Compound & Space group & Theory & Shear modulus [GPa] & Young's modulus [GPa] & Poisson ratio & Density [g/cm³] & Hydrostatic bulk modulus [GPa] & Universal anisotropy index \\
\hline
cubic YMgPtAu & F-43m & r2SCAN & 16.2 & 46.2 & 0.43 & 10.7 & 104 & 0.78 \\